Computed values

Crystal & Symmetry & Theory & Isotropic Eliashberg Tc [K] \\
\hline
Hf3NbPb2C2 & P3m1 & isotropic Eliashberg theory in PBEsol & 1.2 \\